Mg2Sn3PbAs4 in Pm by AM05 (remark: doubtful: it includes the strain energy of another functional's geometry) => alloy formation enthalpy from the R-3m parent compounds MgSn2As2 and MgPb2As2 4.743 meV/atom